DFT results

* monolayer ZrSe₂ stacked on monolayer SnS₂: HSE06 with r2SCAN's spin-orbit shift calculated lower sheet's gap 2.46 eV, calculated upper sheet's gap 1.08 eV
* monolayer InOCl stacked on monolayer In2Se3-tet: HSE06 with r2SCAN's spin-orbit shift calculated lower sheet's gap 1.50 eV, calculated upper sheet's gap 4.25 eV
* monolayer MoSe₂ stacked on monolayer MoSSe: HSE06 with r2SCAN's spin-orbit shift calculated lower sheet's gap 1.94 eV, calculated upper sheet's gap 1.79 eV
* monolayer SnSe₂ stacked on monolayer PtSeS: HSE06 with r2SCAN's spin-orbit shift calculated lower sheet's gap 2.11 eV, calculated upper sheet's gap 1.45 eV
* monolayer HfNCl stacked on monolayer PtTe₂: HSE06 with r2SCAN's spin-orbit shift calculated lower sheet's gap 0.646 eV, calculated upper sheet's gap 3.37 eV
* monolayer CdBr₂ stacked on monolayer WSe₂: HSE06 with r2SCAN's spin-orbit shift calculated lower sheet's gap 1.72 eV, calculated upper sheet's gap 4.38 eV
* HfSe2 on Mo0.5W0.5S2: HSE06 with r2SCAN's spin-orbit shift calculated lower sheet's gap 2.05 eV, calculated upper sheet's gap 1.13 eV
* HfNCl on SnS2: HSE06 with r2SCAN's spin-orbit shift calculated lower sheet's gap 2.46 eV, calculated upper sheet's gap 3.37 eV
* monolayer MoTe₂ stacked on monolayer MgAl₂S₄: HSE06 with r2SCAN's spin-orbit shift calculated lower sheet's gap 3.02 eV, calculated upper sheet's gap 1.37 eV
* monolayer PtSTe stacked on monolayer PdS₂: HSE06 with r2SCAN's spin-orbit shift calculated lower sheet's gap 2.21 eV, calculated upper sheet's gap 1.23 eV
* monolayer HfSe₂ stacked on monolayer PdSe₂: HSE06 with r2SCAN's spin-orbit shift calculated lower sheet's gap 2.25 eV, calculated upper sheet's gap 1.13 eV
* PtSe2 on GaS: HSE06 with r2SCAN's spin-orbit shift calculated lower sheet's gap 3.30 eV, calculated upper sheet's gap 1.74 eV
* SrFI on MoTe2: HSE06 with r2SCAN's spin-orbit shift calculated lower sheet's gap 1.37 eV, calculated upper sheet's gap 5.42 eV
* monolayer CaI₂ stacked on monolayer WSSe: HSE06 with r2SCAN's spin-orbit shift calculated lower sheet's gap 1.90 eV, calculated upper sheet's gap 4.65 eV
* BN on WSe2: HSE06 with r2SCAN's spin-orbit shift calculated lower sheet's gap 1.72 eV, calculated upper sheet's gap 5.65 eV
* monolayer Sb₂Te₃ stacked on monolayer ZrSeS: HSE06 with r2SCAN's spin-orbit shift calculated lower sheet's gap 1.38 eV, calculated upper sheet's gap 0.718 eV